Task: estimate the r²SCAN result for tetragonal GeS (space group P4/nmm).
Answer: median energy of the optical transitions 2.389 eV

Task: estimate the G0W0+BSE result for rhombohedral NbCuS3 (space group R-3).
Answer: median energy of the optical transitions 1.604 eV

Q: What does HSE06+BSE give for CaH2 (space group P42/mnm)?
A: The median energy of the optical transitions is 4.581 eV.

Q: What does r²SCAN give for cubic SrTlF3 (space group Pm-3m) (constrained to the TlYbF3 lattice)?
A: The median energy of the optical transitions is 8.668 eV.

Task: estimate the GGA-PBEsol result for triclinic ordered CsAl0.5Ga0.5C2O6 (space group P-1) (under uniaxial strain of -1% in the [100] direction).
Answer: median energy of the optical transitions 12.02 eV, energy relative to the unstrained cell 0.594 meV/atom and uniaxial stress, positive in tension -1.229 GPa

Task: estimate the LAK result for monoclinic HgCN2 (space group P21/c).
Answer: median energy of the optical transitions 6.878 eV

Q: What does TASK give for monoclinic Cu2InYTe4 (space group P2/m)?
A: The median energy of the optical transitions is 3.736 eV.

Task: estimate the MGGAC result for trigonal CaCsSbCl6 (space group P312) (+1% isotropic strain within the (0001) plane).
Answer: median energy of the optical transitions 8.864 eV

Task: estimate the GGA-PBEsol result for cubic RhAgCs2F6 (space group Fm-3m).
Answer: median energy of the optical transitions 7.676 eV, Poisson's ratio (Hill average) 0.362, longitudinal speed of sound in a polycrystal 3.595 km/s, transverse speed of sound in a polycrystal 1.673 km/s and elastic Debye temperature 218.2 K

Q: What does MS1 give for orthorhombic CP2OSe2 (space group P212121)?
A: The median energy of the optical transitions is 3.754 eV.

Q: What does GGA-PBEsol give for Pb4GeS5 (space group I4)?
A: The median energy of the optical transitions is 2.605 eV.

Q: What does GGA-PBEsol give for monoclinic WMgCd2O6 (space group P21/c) (constrained to the Ca2MgWO6 lattice)?
A: The median energy of the optical transitions is 5.045 eV.

Task: estimate the mTASK result for monoclinic ordered In0.5Ga0.5Al2Bi2P (space group Cm).
Answer: median energy of the optical transitions 4.415 eV

Q: What does r²SCAN give for InSO3H (space group P-1)?
A: The median energy of the optical transitions is 8.408 eV.

Task: estimate the r²SCAN result for monoclinic ordered Ga0.4Al0.6P (space group Cm) (under uniaxial strain of +1.5% in the [100] direction).
Answer: median energy of the optical transitions 5.083 eV, energy relative to the unstrained cell 2.193 meV/atom and uniaxial stress, positive in tension 2.349 GPa

Task: estimate the GGA-PBEsol result for CsICl6 (space group R-3) (-4.5% biaxial strain in the (0001) plane, other dimensions held).
Answer: median energy of the optical transitions 4.304 eV, energy relative to the unstrained cell 15.51 meV/atom and mean in-plane stress, positive in tension -1.637 GPa